Computed values

* GaAgTeSe (space group I2<sub>1</sub>2<sub>1</sub>2<sub>1</sub>, orthorhombic): HSE06+D3 formation energy from the elements -0.4 eV per atom
* Mg5Te4Se (space group P3m1), (11-21) surface: r2SCAN+rVV10 surface energy 0.5 J/m²
* GaBiTe<sub>2</sub> (space group R3m, rhombohedral): r2SCAN+rVV10 net magnetization 0.0 μB/atom
* Be<sub>2</sub>GeSiN<sub>4</sub> (space group I-4, tetragonal), Rh<sub>Ge</sub> defect: the study of a defect (r2SCAN, against HSE06's band edges) defect formation energy E<sub>f</sub> (E<sub>F</sub> at midgap, most favorable chemical potentials) 5.78 eV
* Fe<sub>7</sub>Ge<sub>3</sub> (space group R-3m, rhombohedral): r2SCAN+rVV10 formation energy from the elements 0.0 eV per atom
* Bi<sub>2</sub>SmO<sub>4</sub>Br (space group P4/mmm, tetragonal): r²SCAN mass density 8.27 g/cm3, energy above the lowest-energy combination of other phases -89 meV atom⁻¹
* AgCrP2Se6 (space group C2/c): r2SCAN+rVV10 B<sub>0</sub> 31 GPa
* FeMoB (space group Pnma, orthorhombic), (210) facet, slab: large: RPBE DFT (RPBE) adsorption energy for F* -0.914 eV
* HfRe2 (space group P63/mmc), (0001) surface: r²SCAN (remark: on (0001), O next to Hf, H to Hf and Re) DFT-r2SCAN reaction barrier for H<sub>2</sub>O dissociation from the adsorbed molecular precursor 0.28 eV, dissociative chemisorption energy of H<sub>2</sub>O with fragments on neighbouring sites at the r²SCAN level -2.55 eV, H<sub>2</sub>O dissociation TS energy (r2SCAN) -0.987 eV
* cubic ZrBaO<sub>3</sub> (space group Pm-3m, cubic): r2SCAN+rVV10 electron DOS mass 1.51 m0, m*<sub>DOS</sub>,h 6.68 m0, minimum energy separation to the next conduction band for states near the CBM 0.00 eV, minimum directional electron effective mass 0.55 m0, maximum directional electron effective mass 0.55 m0, abs(E<sub>c</sub>↑ − E<sub>c</sub>↓) 0.00 eV
* Hf<sub>4</sub>CaN<sub>6</sub> (space group Cmcm, orthorhombic): HSE06 with spin-orbit coupling where it matters, at 300 K m*<sub>DOS</sub>,h (HSE06) 2.82 m0
* BiAsSe<sub>3</sub> (space group R3m, rhombohedral): HSE theoretical energy band gap 0.8 eV
* Cd2GaPN4 (space group I-4): HSE net magnetization 0.0 μB/atom
* NiB (space group Cmcm), (111) surface: RPBE DFT (RPBE) adsorption energy for N* -0.28 eV
* IrNi<sub>3</sub>La<sub>2</sub>Ge<sub>4</sub> (space group P4mm, tetragonal), neutral V<sub>La</sub> defect: r²SCAN ΔM<sub>tot</sub> per vacancy 0.00 μB
* ScTi5N6 (space group C2/m), (131) surface: r²SCAN WF 2.5 eV
* Al<sub>2</sub>PtNi (space group P4/mmm, tetragonal): r²SCAN formation energy from the elements -0.8 eV per atom
* SbAsSe<sub>3</sub> (space group Pnma, orthorhombic), Si<sub>Sb</sub> defect: the study of a defect in HSE06 (with r2SCAN+rVV10's lattice and size correction) donor ionisation energy E<sub>C</sub> − E<sub>D</sub> calculated with HSE06 0.11 eV, acceptor transition level of the defect above the valence band maximum (HSE06) 0.89 eV, depth of the deepest CTL from the closest band edge (HSE06 hybrid functional) 0.11 eV
* Fe<sub>2</sub>LaGe<sub>2</sub> (space group I4/mmm, tetragonal): r²SCAN maximum on-site magnetic moment 2.86 μB, volume magnetization μ<sub>0M</sub> 0.69 T, unsigned degree of spin polarisation at E<sub>F</sub> 42 %, energetic preference for ferromagnetism over the lowest-lying alternative ordering 12 meV per magnetic atom
* Ag<sub>3</sub>KTe<sub>2</sub> (space group C2/m, monoclinic), (001) facet: r2SCAN+rVV10 surface energy 0.3 J/m²
* V<sub>2</sub>ZrSe<sub>4</sub> (space group C2/m, monoclinic): r²SCAN mass density 5.62 g/cm3, energy above the lowest-energy combination of other phases 43 meV atom⁻¹, E<sub>coh</sub> 4.83 eV per atom
* BiSmCaSrO<sub>6</sub> (space group Pc, monoclinic): r2SCAN+rVV10 formation energy from the elements -2.7 eV per atom
* Pt<sub>3</sub>Fe<sub>13</sub> (space group Amm2, orthorhombic): r²SCAN volume per atom 13 Å3/atom
* Rh<sub>4</sub>Ni<sub>5</sub> (space group I4/mmm, tetragonal), (301) facet: RPBE DFT (RPBE) adsorption energy for H* -0.44 eV, RPBE-calculated adsorption energy E<sub>ads</sub> for OH 0.20 eV, DFT-RPBE adsorption energy of atomic hydrogen minus that of OH -0.64 eV